{"formula": "InRhSbO6", "sg": "P-31c, No. 163", "xc": "r2SCAN", "ρλ along the worst axis [×10⁻¹⁶ Ω m²]": 71.0, "spin polarisation of the current [%]": -100}
{"formula": "SrCuGa3", "sg": "Cmcm, No. 63", "xc": "r2SCAN", "ρλ along the worst axis [×10⁻¹⁶ Ω m²]": 16.4}
{"formula": "SrWO2N", "sg": "P1, No. 1", "xc": "r2SCAN", "ρλ along the worst axis [×10⁻¹⁶ Ω m²]": 65.7}
{"formula": "ScMgSn4", "sg": "I4/mcm, No. 140", "xc": "r2SCAN", "ρλ along the worst axis [×10⁻¹⁶ Ω m²]": 28.3}
{"formula": "MnCr2Te6", "sg": "C2/m, No. 12", "xc": "r2SCAN+rVV10", "ρλ along the worst axis [×10⁻¹⁶ Ω m²]": 40.5, "spin polarisation of the current [%]": 17}
{"formula": "ScHf3Zr3", "sg": "P63/m", "xc": "r2SCAN", "ρλ along the worst axis [×10⁻¹⁶ Ω m²]": 24.4}
{"formula": "V2Ru5Ir", "sg": "Amm2, No. 38", "xc": "r2SCAN", "ρλ along the worst axis [×10⁻¹⁶ Ω m²]": 10.3, "spin polarisation of the current [%]": 20}
{"formula": "BaAgSb2", "sg": "P4/nmm", "xc": "r2SCAN+rVV10", "ρλ along the worst axis [×10⁻¹⁶ Ω m²]": 142}